Calculated properties

NbWIr6 (P-3m1) by PBEsol -> volume per atom 14.5 Å3/atom
GeNi2S4 (#227), (001)-plane biaxial strain: -3% by PET-OMat-S (machine-learned potential) -> volume per atom 17.0 Å3/atom